Simulation summary

Compound	Symmetry	Case	measured	Theory	Remark	Result
NbAu3	P4/mmm	-	-	DFT (LDA)	-	average volume per atom 17 Å³/atom
trigonal Mo4S3SeTe4	P3m1, No. 156	-0.8% biaxial strain in the (0001) plane	-	r2SCAN+rVV10	without LO-TO splitting	maximum zone-center phonon frequency (no LO-TO splitting) 439 1/cm
Ni2Au	I4/mmm	-	-	AM05	-	D(E) averaged from about 0.2 eV below to about 0.2 eV above EF 1.545 states/eV per atom; average vF 2.216 10⁵ m/s; spin polarization near EF -75.88 %; highest spin moment of any atom 0.530 μB
orthorhombic AuLi	Pmma, No. 51	-	-	DFT-PBEsol	-	density 11.57 g/cc; mean NN distance 2.684 Å; lattice parameter a 4.556 Å; cell parameter along the b axis 2.781 Å; cell length c 4.619 Å; mean distance between the lithium site and the 12 closest atoms 2.757 Å
CdHg2Zn2S5	R3m	-	-	DFT-PBEsol	doubtful: the gap is so narrow that the bands may be inverted	electron effective mass m* 0.06 mₑ
Ra2LaFeO6	Fm-3m	-	-	DFT-PBEsol	not the ground state; doubtful	harmonic mean of the directional hole effective masses 2.441 mₑ
trigonal In3Ga5Sb8	P3m1, No. 156	-	-	DFT-PBEsol	-	Hill-averaged shear modulus GH 24.28 GPa; Young's modulus (Voigt–Reuss–Hill average) 62.16 GPa; stiffness matrix element C11 80.73 GPa; stiffness matrix element C12 33.18 GPa; stiffness matrix element C13 23.98 GPa; stiffness matrix element C33 100.3 GPa
tetragonal CdPbSb2	I-42d, No. 122	on the lattice of CdSnSb2	-	DFT (LDA)	-	D(E) averaged from about 0.2 eV below to about 0.2 eV above EF 0.102 states/eV per atom
monoclinic Tl2BaSn2Te4	C2/m, No. 12	-	-	Hartree-Fock+SOC	-	calculated lowest direct band-gap energy E_dir 4.487 eV
tetragonal Ti4NbCo	P4/mmm, No. 123	-	-	DFT-HSE06	-	stiffness matrix element C13 109.1 GPa; stiffness matrix element C33 179.6 GPa; stiffness matrix element C44 71.00 GPa; highest spin moment of any atom 1.680 μB; polycrystalline Poisson's ratio ν (Hill average) 0.314; longitudinal sound speed in the polycrystalline material 6.022 km s⁻¹
trigonal RbSrTlCl6	P312, No. 149	-	-	MACE-MPA-0 (machine-learned potential)	-	compression modulus 9 GPa
Sc6Bi2PS3	C2/m	-	-	DFT (LDA)	-	formation enthalpy -1.6 eV per atom
orthorhombic GaAlNP	Pmc21, No. 26	at 6 GPa	-	HSEsol	-	calculated lowest direct band-gap energy E_dir 1.225 eV
orthorhombic W2B3	Imm2, No. 44	-	-	PET-OMat-S (machine-learned potential)	-	average volume per atom 10 Å³/atom
monoclinic barium bismuthate	C2/m, No. 12	-	-	MS-PBEl	-	formation enthalpy -1.8 eV per atom
rhombohedral V3Mo3Si2	R32, No. 155	-	-	HSEsol	-	average volume per atom 13 Å³/atom
trigonal GaSiO3	P-31m, No. 162	+1.5% shear strain between [0001] and [11-20]	-	r2SCAN+D4	without LO-TO splitting	maximum zone-center phonon frequency (no LO-TO splitting) 835 1/cm
HfAuSn	F-43m	-	-	DFT-HSE06	-	formation enthalpy -0.3 eV per atom
Ni2GeO4	Fd-3m	at 4 GPa	-	r2SCAN+rVV10	-	magnetization M 0.6 μ_B/atom
Ti2GeC MAX phase	-	-	-	vdW-DF2	-	average volume per atom 14 Å³/atom
trigonal Rb2KCl3	P-3m1, No. 164	-	-	DD-RSH-CAM	-	calculated lowest direct band-gap energy E_dir 8.711 eV
YGaH6	R-3m	-	-	DFT-r2SCAN	-	average volume per atom 9 Å³/atom
rhombohedral RbLiTlSb	R3m, No. 160	-	-	HSE12	-	calculated lowest direct band-gap energy E_dir 1.373 eV
In4SnO8	C2/m	-	-	DFT-PBEsol	-	electron effective mass m* 0.21 mₑ
tetragonal RhNiSi2	P4mm, No. 99	-	-	SevenNet-l3i5 (machine-learned potential)	doubtful: it relaxed to a cell whose proportions differ from the given one's by over 8%	compression modulus 166 GPa
tetragonal CoNiSi2	P4mm, No. 99	-	-	DFT-r2SCAN	-	average volume per atom 11 Å³/atom
trigonal BaMgO2	P3121, No. 152	-	-	DFT-PBEsol	-	formation enthalpy -2.6 eV per atom
monoclinic InAlPSb	Cm, No. 8	-	-	DFT-HSE06	-	calculated E_gap 1.2 eV
trigonal selenium	P3121, No. 152	-	band gap 1.8 eV (298 K)	LDA (VWN)	-	calculated E_gap 0.5 eV
cubic RhZnCu4	F-43m, No. 216	-	-	DFT-r2SCAN	-	density 9.435 g/cc; mean NN distance 2.495 Å; lattice parameter a 6.675 Å; mean distance between the zinc site and the 16 closest atoms 2.798 Å
B2 SrCd	-	-	-	DFT-PBEsol	-	D(E) averaged from about 0.2 eV below to about 0.2 eV above EF 0.699 states/eV per atom; average vF 5.680 10⁵ m/s; Hill-averaged shear modulus GH 17.90 GPa; Young's modulus (Voigt–Reuss–Hill average) 44.42 GPa; stiffness matrix element C11 44.52 GPa; stiffness matrix element C12 20.65 GPa
tetragonal Ca4AgZn	P4/mmm, No. 123	-	-	SG4	-	formation enthalpy -0.1 eV per atom